DFT results

With RPBE, we obtain for Cl at the Σ17 (410)[001] symmetric tilt grain boundary in fcc Cu (1.26 at/nm² of solute) (remark: the same calculation in r2SCAN missed its lab check) a segregation energy from its most stable site in bulk Cu (negative if bound) (most stable site) of -1.10 eV.